DFT results

| Compound | Symmetry | System | Functional | Net spin on the atom (in its Voronoi cell) [electrons] |
|---|---|---|---|---|
| diamond cubic elemental silicon | Fd-3m | defect pair of a Cr interstitial defect and a substitutional B atom, charge 0, spin 5/2, about C3v symmetry, nucleus: Si with 1 B at 2.07 Å and 3 Si at 2.39 Å, 4.31 Å from the atom with the most spin | r²SCAN on HSE06 geometries | 0.007 |